Calculated properties

| compound | symmetry | system | theory | result |
|---|---|---|---|---|
| YInSe3 | Cmc21 | - | HSE06+D3 | theoretical least direct gap 1.87 eV; density 5.51 g/cm³; energy above competing phases 102 meV/atom |
| Y4Mg3Ir2 | P2/m | (10-2) surface | DFT-r2SCAN | surface energy 0.89 J/m2 |
| C$_{4}$CaCr$_{4}$ | I4/m | (1 3 0)-oriented surface | DFT-r2SCAN | surface energy 1.65 J/m2 |
| elpasolite BiCl$_{6}$Cs$_{2}$Na | - | - | r2SCAN+rVV10 | density 3.78 g/cm³; energy above competing phases -10 meV/atom; cohesive energy 3.25 eV/atom |